1. NaPaS3 (R-3): r²SCAN+rVV10 volume 26.0 Å³ per atom
2. AgV4S8 (Pm): r²SCAN+rVV10 volume 17.8 Å³ per atom
3. HfNiPd (Amm2): r2SCAN volume 15.3 Å³ per atom
4. Tl2NiI2Cl2 (Fmmm): r²SCAN+U+rVV10 volume 33.2 Å³ per atom
5. Fr3TiF6 (Immm): r²SCAN+U volume 22.9 Å³ per atom
6. MgPtGa3 (I4mm): r2SCAN volume 17.7 Å³ per atom
7. Cu2P3O10 (P21/m): r2SCAN volume 11.2 Å³ per atom
8. SrCaAg4 (Imm2): r2SCAN volume 24.3 Å³ per atom
9. Cu3Zn4Ga (Pmma): r2SCAN volume 13.0 Å³ per atom
10. LaZnGa (P63/mmc): r2SCAN volume 23.4 Å³ per atom
11. Ta2Fe3Rh (P63/mmc): r2SCAN volume 14.0 Å³ per atom
12. BaSrPt2Ga4 (Amm2): r2SCAN volume 22.8 Å³ per atom